Computed values

## Al$_{4}$HfZr$_{2}$C$_{6}$ [R-3m, #166], neutral aluminum antisite on the hafnium site, 52-atom cell, from the pure elements
optPBE-vdW results
remark: doubtful: it includes the strain energy of another functional's geometry
defect formation energy: 3.9 eV